Simulation summary

Task: estimate the HSE06 result for C/O co-substituted wurtzite-type AlN with anion fractions x_C = 4.17% and x_O = 4.17% (no external stress, supercell composition Al48C2N44O2) (remark: the same calculation in r2SCAN+rVV10 missed its lab check).
Answer: electromechanical coupling factor kt² 7.8 %

Task: estimate the LDA result for Si-doped wurtzite ZnO with Si on 2.08% of cation sites and charge-compensating vacancies on 2.08% of cation sites (stress-free, Zn46SiO48 SQS supercell, one configuration) (remark: not checked against measurements).
Answer: electromechanical coupling factor kt² 7.4 %

Q: What does LDA give for indium-doped wurtzite AlN (8.33% of cation sites) ((0001) film, in-plane biaxial strain +3%, a single quasi-random Al44In4N48 configuration) (remark: the same calculation in r2SCAN+rVV10 missed its lab check)?
A: The electromechanical coupling factor kt² is 15.7 %.

Task: estimate the r2SCAN result for lanthanum-doped wurtzite Al0.67Sc0.33N (16.7% of cation sites) ((0001) film, in-plane biaxial strain -3%, a single quasi-random Al24Sc16La8N48 configuration) (remark: the same calculation in r2SCAN+rVV10 missed its lab check).
Answer: electromechanical coupling factor kt² 9.4 %

Q: What does r²SCAN+rVV10 give for wz-ZnO:Li,In with 16.7% Li and 16.7% In as percentages of all cation sites (stress-free, Zn32Li8In8O48 SQS supercell, one configuration) (remark: not checked against measurements)?
A: The electromechanical coupling factor kt² is 26.0 %.

Q: What does LDA give for wz-AlN:Ga,Lu with 4.17% Ga and 4.17% Lu as percentages of all cation sites (stress-free, Al44Ga2Lu2N48 SQS supercell, one configuration) (remark: the same calculation in r2SCAN+rVV10 missed its lab check)?
A: The electromechanical coupling factor kt² is 8.3 %.

Task: estimate the HSE06 result for wz-AlN:Sr,Ti with 8.33% Sr and 8.33% Ti as percentages of all cation sites (stress-free, Al40Sr4Ti4N48 SQS supercell, one configuration) (remark: the same calculation in r2SCAN+rVV10 missed its lab check).
Answer: electromechanical coupling factor kt² 6.5 %

Q: What does LDA give for wz-AlN:In,Y with 12.5% In and 12.5% Y as percentages of all cation sites (stress-free, Al36In6Y6N48 SQS supercell, one configuration) (remark: the same calculation in r2SCAN+rVV10 missed its lab check)?
A: The electromechanical coupling factor kt² is 9.9 %.

Task: estimate the r2SCAN result for wurtzite-phase Zn0.67Mg0.33O with an uncompensated oxygen vacancy concentration of 2.08% of O sites (stress-free, Zn32Mg16O47 SQS supercell, one configuration) (remark: not checked against measurements).
Answer: electromechanical coupling factor kt² 10.9 %

Q: What does LDA give for scandium-doped wurtzite AlN (8.33% of cation sites) ((0001) film, in-plane biaxial strain +1%, a single quasi-random Al44Sc4N48 configuration) (remark: the same calculation in r2SCAN+rVV10 missed its lab check)?
A: The electromechanical coupling factor kt² is 14.7 %.

Q: What does r²SCAN+rVV10 give for wz-ZnO:Na,Sc with 4.17% Na and 4.17% Sc as percentages of all cation sites (stress-free, Zn44Na2Sc2O48 SQS supercell, one configuration) (remark: not checked against measurements)?
A: The electromechanical coupling factor kt² is 11.0 %.

Q: What does PBEsol give for wz-GaN:Zn,Si with 16.7% Zn and 16.7% Si as percentages of all cation sites ((0001) film, in-plane biaxial strain +2%, a single quasi-random Ga32Zn8Si8N48 configuration) (remark: not checked against measurements)?
A: The electromechanical coupling factor kt² is 2.7 %.